DFT results

Task: estimate the r²SCAN result for TiNi<sub>5</sub>Ge (space group I4/mmm, #139).
Answer: average volume per atom 11.4 A^3/atom

Task: estimate the r²SCAN+rVV10 result for ZrCoNi2P (space group F-43m).
Answer: average volume per atom 12.3 A^3/atom